| formula | space group | system | functional | electron affinity [eV] |
|---|---|---|---|---|
| Mg2VI6 | C2/m | 2D sheet, 1 layer | EV93 | 2.91 |
| CsBr2 | I4/mmm | (110) surface, 13.8 Å film | sX-LDA | 3.46 |
| Sc2CoAs | Amm2 | (110) surface, 7.8 Å film | DFT (PBEsol) | 3.49 |
| SnHg3Se4 | I-42m | (100) surface, 12.5 Å film | DFT (PBEsol) | 4.35 |